Simulation summary

With DFT (LDA), we obtain for FeGe₂ (P4₂/mnm) a reflectance at 589 nm of 45.94 %, a refractive index at 589 nm of 4.646, an extinction coefficient at 589 nm of 1.581, a refractive index at 193 nm of 1.269 and an extinction coefficient at 193 nm of 2.667.
With r2SCAN-L, we obtain for a neutral Zr vacancy (site 3 of 3) in HfZr5C5 (P-1) (33-atom cell, from the pure elements) (remark: doubtful: it includes the strain energy of another functional's geometry) a formation energy of 6.13 eV.
Calculations on VPt₉Pd₂ (P4/mmm) with DFT (PBEsol) yield a density of states within about 0.4 eV of the Fermi level of 1.298 states/eV per atom.
With DFT (PBEsol), we obtain for the (100) surface plane of Sr₂BeP₂ (Cmc2₁) (7.9 Å thin film) a surface energy of 1.00 J/m2.